With RPBE//rev-vdW-DF2, we obtain for Cp2MoH2_ads → CpMoH2_ads + Cp_ads on Mo(110) precovered with 11.4 nm⁻² of O (A = 1.75 nm²) (remark: the layer has a lower arrangement that the search missed; the barrier may be far too high, as the path may not begin at the reactant's lowest pose; the saddle has no imaginary mode on a rigid slab; the layer rearranges into a higher form than its reference, and a lower one may exist; the clean surface was searched harder than the layer) an energy of the transition state less that on the clean surface, both relative to the gas of 3.26 eV.
Calculations on the elementary step HCOOH* → HCO* + OH* on the Rh(211) surface precovered by acetylacetonate (1.7 per nm²) (1.78 nm² cell, acac: acetylacetonate) with r2SCAN+rVV10//rev-vdW-DF2 (remark: the same calculation in rev-vdW-DF2 missed its lab check on clean surfaces' barriers; the slab's lower magnetic state isn't used; the clean surface's cell may differ in width) yield an energy of the transition state less that on the clean surface, both relative to the gas of -0.09 eV.